First-principles data

r2SCAN gives CaScO₂ [R3̄m, no. 166] a shear modulus of 104 GPa and an E of 255 GPa.
r2SCAN gives Er₃Rh₂Ge₂Si [Cmcm, no. 63] a shear modulus of 57 GPa and an E of 147 GPa.
r2SCAN predicts that Ti₂BP [P6₃/mmc, no. 194] has a shear modulus of 104 GPa and an E of 257 GPa.
r2SCAN gives ZnTi(BO₃)₂ [R3̄, no. 148] a shear modulus of 84 GPa and an E of 216 GPa.
r2SCAN gives ScHf₃Co₂ [Fd3̄m, no. 227] a shear modulus of 40 GPa and an E of 107 GPa.
r2SCAN predicts that LiTi₂Ta₆Nb₁₀C₁₅S₆ [C2/m, no. 12] has a shear modulus of 83 GPa and an E of 203 GPa.
r2SCAN+rVV10 gives Ra₅PS₃ [Cm, no. 8] a shear modulus of 18 GPa and an E of 44 GPa.
r2SCAN predicts that Zr₂₆Pd₂₁Cu₅Sn₂₆ [R3, no. 146] has a shear modulus of 60 GPa and an E of 155 GPa.
r2SCAN+rVV10 predicts that CdS₂ [Pbca, no. 61] has a shear modulus of 24 GPa and an E of 64 GPa.
r2SCAN+U predicts that SrNiO₃ [P6₃/mmc, no. 194] has a shear modulus of 81 GPa and an E of 204 GPa.
r2SCAN+rVV10 predicts that N3SO2F [Cc] has a shear modulus of 8 GPa and an E of 20 GPa.
r2SCAN predicts that Sr₄Sb₆O₁₉ [Pn3̄, no. 201] has a shear modulus of 42 GPa and an E of 113 GPa.
r2SCAN+rVV10 gives Sc₂PS [R3̄m, no. 166] a shear modulus of 73 GPa and an E of 177 GPa.
r2SCAN+rVV10 predicts that CaAl2Si2-type BaCd₂As₂ has a shear modulus of 30 GPa and an E of 77 GPa.
r2SCAN gives Ca₃CdO₄ [P2/c, no. 13] a shear modulus of 71 GPa and an E of 179 GPa.
r2SCAN gives ZrGaAlSi [I4̄m2, no. 119] a shear modulus of 67 GPa and an E of 168 GPa.
r2SCAN gives Na₁₂Mg₂In₈Ge₂Se₅S₁₉ [Pm, no. 6] a shear modulus of 32 GPa and an E of 79 GPa.
r2SCAN gives CoMnO₂ [R3̄m, no. 166] a shear modulus of 66 GPa and an E of 177 GPa.
r2SCAN+rVV10 gives KBa₂SbS₅ [I4/mcm, no. 140] a shear modulus of 19 GPa and an E of 48 GPa.
r2SCAN predicts that Li9Co8Al19 [P-31m] has a shear modulus of 73 GPa and an E of 181 GPa.
r2SCAN predicts that La₈Ni₃CoO₁₆ [C2/m, no. 12] has a shear modulus of 47 GPa and an E of 126 GPa.
r2SCAN predicts that Zn₂Be₂Se₃S [C2, no. 5] has a shear modulus of 43 GPa and an E of 109 GPa.
r2SCAN+rVV10 gives CuSn₂S₄ [P4₃32, no. 212] a shear modulus of 26 GPa and an E of 69 GPa.
PBEsol predicts that Zr5CSb3 [P63/mcm] has a shear modulus of 74 GPa and an E of 186 GPa.